r2SCAN molecular dynamics predicts that one impact of a neutral 25 eV Cl atom on reconstructed, unterminated β-Si3N4(0001) slab (target at 0 K, bombarded at normal incidence, line of incidence 1.78 Å from N (0.8 Å below the surface) and 0.46 Å from Si (1.9 Å below), depth zero at the highest host atom, negative on the vacuum side) (remark: one trajectory, not a mean) has a kinetic energy of the projectile (at 0.8 fs) of 25.37 eV, a kinetic energy of the projectile (at 6.1 fs) of 25.62 eV, a kinetic energy of the projectile (at 11.4 fs) of 25.70 eV, a kinetic energy of the projectile (at 16.8 fs) of 23.94 eV, a kinetic energy of the projectile (at 22.8 fs) of 13.56 eV and a kinetic energy of the projectile (at 25 fs) of 6.66 eV.
r2SCAN molecular dynamics gives one impact of a neutral 5 eV H atom on bare TiN(100) (incident along the normal, aimed at a point 0.1 Å from the highest Ti atom, on a line that passes 0.10 Å from Ti 0.2 Å below the top and 0.10 Å from N 2.2 Å below the top, slab at 0 K, depths below the host's highest atom, negative above it) (remark: one trajectory, not a mean; leaves out the loss to the electrons, which may be larger) a kinetic energy of the projectile (at 0.3 fs) of 5.68 eV, a kinetic energy of the projectile (at 2.1 fs) of 6.40 eV, a kinetic energy of the projectile (at 3.9 fs) of 6.45 eV, a kinetic energy of the projectile (at 6.1 fs) of 0.11 eV, a kinetic energy of the projectile (at 7.1 fs) of 2.41 eV and a kinetic energy of the projectile (at 9.2 fs) of 6.44 eV.
r2SCAN molecular dynamics predicts that one impact of a neutral 25 eV Kr atom on pristine Cu(111) (incident at 90° to the surface plane, undeflected path 0.71 Å from one Cu and 1.90 Å from a second, both in the topmost layer, target temperature 0 K, depth increasing inward from the highest host atom) (remark: one trajectory, not a mean) has a kinetic energy of the projectile (at 54.4 fs) of 2.61 eV, a kinetic energy of the projectile (at 95.3 fs) of 0.35 eV, a kinetic energy of the projectile (at 175.7 fs) of 1.25 eV, a kinetic energy of the projectile (at 247.4 fs) of 1.35 eV, a kinetic energy of the projectile (at 285.3 fs) of 1.35 eV and a kinetic energy of the projectile (at 355.7 fs) of 1.32 eV.
r2SCAN molecular dynamics gives one impact of a neutral 50 eV Xe atom on fluorinated (-111) facet of m-HfO2 carrying 18.3 F per nm² (θ = 0°, impact point 0.1 Å from the uppermost Hf atom, impact parameter 0.54 Å to an F at +1.8 Å and 0.10 Å to an Hf at 0 Å relative to the top, Ts = 0 K, depth positive below the highest host atom, negative above) (remark: one trajectory, not a mean) a kinetic energy of the projectile (at 1.3 fs) of 50.01 eV, a kinetic energy of the projectile (at 8.9 fs) of 49.90 eV, a kinetic energy of the projectile (at 16.5 fs) of 48.76 eV, a kinetic energy of the projectile (at 24.3 fs) of 42.51 eV, a kinetic energy of the projectile (at 33.9 fs) of 29.51 eV and a kinetic energy of the projectile (at 44.3 fs) of 21.99 eV.
r2SCAN molecular dynamics predicts that one impact of a neutral 50 eV Ar atom on Si(111) surface terminated by one H per top-layer Si, after replacement of 7.8 per nm² of the H by Cl (normal incidence aimed 1.72 Å from Cl and 1.72 Å from Si, the first 2.1 Å above the top and the second at the top, slab at 0 K, host's highest atom as depth zero with negative values above it) (remark: one trajectory, not a mean) has a kinetic energy of the projectile (at 27.2 fs) of 39.63 eV, a kinetic energy of the projectile (at 31.9 fs) of 38.14 eV, a kinetic energy of the projectile (at 61.5 fs) of 13.56 eV, a kinetic energy of the projectile (at 161.5 fs) of 1.53 eV, a kinetic energy of the projectile (at 368.5 fs) of 0.23 eV and a kinetic energy of the projectile (at 614.5 fs) of 0.50 eV.
r2SCAN molecular dynamics predicts that one impact of a neutral 50 eV Ar atom on trimethylsilylated amorphous SiO2 (2.1 OSiMe3 and 2.1 OH per nm²) (impinging normally, impact parameters 1.65 Å (H, 1.5 Å above the top) and 0.92 Å (O, 1.2 Å below the top), slab 0 K, at the peak-force instant for the projectile) (remark: the total energy wasn't well conserved; one trajectory, not a mean; a learned potential made the glass) has a kinetic energy of the projectile of 32.89 eV.
r2SCAN molecular dynamics gives one impact of a neutral 25 eV Xe atom on Mo(110)(2×1)-O at half-monolayer coverage, threefold-hollow sites (incident along the normal, on a line that passes 0.97 Å from Mo 0.1 Å below the top and 1.70 Å from Mo at the top, slab at 0 K, depths below the host's highest atom, negative above it) (remark: one trajectory, not a mean) a kinetic energy of the projectile (at 61.2 fs) of 3.72 eV, a kinetic energy of the projectile (at 103.1 fs) of 0.25 eV, a kinetic energy of the projectile (at 187.1 fs) of 1.20 eV, a kinetic energy of the projectile (at 268.1 fs) of 1.91 eV, a kinetic energy of the projectile (at 340.1 fs) of 2.10 eV and a kinetic energy of the projectile (at 412.1 fs) of 1.90 eV.
r2SCAN molecular dynamics gives one impact of a neutral 15 eV Ar atom on Si0.5Ge0.5(100)-(2×1):Cl surface with one Cl bonded to each dimer atom (perpendicular incidence, impact site 0.1 Å from the centre of the largest hollow among the top atoms, path missing Ge (1.2 Å below the top) by 1.85 Å and Ge (2.5 Å below the top) by 0.23 Å, slab temperature 0 K, depth origin at the host's highest atom, increasing downward) (remark: one trajectory, not a mean) a kinetic energy of the projectile (at 1.3 fs) of 15.03 eV, a kinetic energy of the projectile (at 8.9 fs) of 15.00 eV, a kinetic energy of the projectile (at 16.6 fs) of 14.75 eV, a kinetic energy of the projectile (at 24.3 fs) of 14.21 eV, a kinetic energy of the projectile (at 32.2 fs) of 13.88 eV and a kinetic energy of the projectile (at 40.2 fs) of 14.04 eV.
r2SCAN molecular dynamics gives one impact of a neutral 5 eV H atom on reconstructed variant of F-bearing amorphous Al2O3 (θ = 0°, impact point 0.1 Å from the uppermost Al atom, impact parameter 0.84 Å to an F at +1.3 Å and 0.10 Å to an Al at 0 Å relative to the top, Ts = 0 K, depth positive below the highest host atom, negative above) (remark: one trajectory, not a mean; a learned potential made the glass) a kinetic energy of the projectile (at 0.3 fs) of 5.01 eV, a kinetic energy of the projectile (at 2.3 fs) of 4.99 eV, a kinetic energy of the projectile (at 4.4 fs) of 4.76 eV, a kinetic energy of the projectile (at 6.5 fs) of 3.99 eV, a kinetic energy of the projectile (at 9.1 fs) of 2.78 eV and a kinetic energy of the projectile (at 11.4 fs) of 2.31 eV.